Computed values

r2SCAN meta-GGA run on Ag3 Gd1 (#139) finished: density = 9.70 g/cc, atomization energy per atom = 3.32 eV/atom, electronic density of states at the Fermi level N(EF) = 0.52 per eV per atom